Calculated properties

[OFR2] Si2Te3 [P-31m, no. 162], [1-100], [11-20] shear strain component = +2.25%: N(E) within ~0.2 eV of EF = 0.370 states/eV per atom
[LDA+SOC] UCoP2 [P4/nmm], +1% uniaxial strain along [001]: N(E) within ~0.2 eV of EF = 1.834 states/eV per atom, maximum local spin moment = 0.830 μ_B, highest atom-resolved orbital moment mL in absolute value = 1.122 μ_B
[DFT (r2SCAN)] NbSi3C4 [Amm2, no. 38], external pressure of 6 GPa: N(E) within ~0.2 eV of EF = 0.267 states/eV per atom
[MN12-L] 1T-PtSe2 [P-3m1, no. 164], +1% strain along [11-20], no Poisson relaxation: N(E) within ~0.2 eV of EF = 0.061 states/eV per atom